DFT results

Ge, N substitutional, charge state -1 | HSE06 (remark: from a small supercell, whose images affect the defect strongly) | distance between N and its 4 nearest Ge neighbours: 2.13 Å